| formula | space group | system | method | remark | result |
|---|---|---|---|---|---|
| manganese gallium nitride | P4/mmm | - | PBEsol | not the ground state; doubtful: the cells may be in different spin or electronic states, so their differences needn't come from the stated change | ρ 7.902 g/cm3; average nearest-neighbour interatomic distance 2.023 Å; a 3.741 Å; lattice parameter c 3.732 Å; average nearest-neighbor distance at the 12-coordinate Ga site 2.643 Å |
| As4BeGeMnSi | I-4 | - | HSE06 | - | maximum site-projected spin moment 4.388 μ_B |
| rutile niobium(IV) oxide | - | cell parameters taken from MoO2 | PBEsol+SOC | - | density of electronic states g(E) within roughly 0.2 eV on either side of the Fermi level 0.750 states/eV per atom |
| Al2RuGa3 | R-3m | - | WC | - | density of electronic states g(E) within roughly 0.2 eV on either side of the Fermi level 0.496 states/eV per atom |
| Cs2F6PRb | Fm-3m | cell parameters taken from Cs2RbAsF6 | PET-MAD-S 1.6 (machine-learned potential) | without LO-TO splitting | highest Γ-point phonon frequency 448 cm⁻¹ |
| SSb4SeTe4 | P2/m | - | LDA | - | ΔH_f -0.20 eV atom⁻¹ |
| NiP3Si2 | Imm2 | ε_[100] = +3%, uniaxial | HSE06 | doubtful | strain energy per atom 7.479 meV per atom |
| In2Al3As2Sb3 | R3m | -4.5% biaxial strain in the (0001) plane | r²SCANh | - | theoretical band gap E_g 1.10 eV |